Compound & Space group & Theory & Calculated electronic band gap [eV] \\
\hline
Sn3Ge4Si & C2 & HSE06 & 0.56 \\